titanium(II) sulfide, slab cut parallel to the (101̄0) plane, about 8 Å thick, with Te for the outermost S; RPBE; E_vac − EF 3.88 eV
AuCu3-type LaPb₃, (111)-oriented surface, 11.5 Å film; GGA-PBE; E_vac − EF 3.50 eV
TaNbAl6 [C2/m], (010) surface, 7.7 Å film; GGA-PBE; E_vac − EF 4.06 eV
epsilon-Cu3Sn [Pmmn], (100) surface, 8.5 Å film; r²SCAN; E_vac − EF 4.67 eV